[LAK on r2SCAN geometries] InGaZnO4 (amorphous, low density, 4.75 g/cm³), Zn atom (bonded to 4 O; 3.49 Å from the defect) at an O vacancy holding two H (charge +2; as one H on metal and a hydroxyl; the missing O was bonded to 2 In, 1 Ga and 1 Zn; nearest metals Ga at 1.9 Å, In at 2.2 Å, In at 2.6 Å, Zn at 2.6 Å and Zn at 3.5 Å) (remark: such values missed their lab check; a learned potential made the glass; the sign means little, as η is near 1): C_Q (e²qQ/h) of ⁶⁷Zn = -18.2 MHz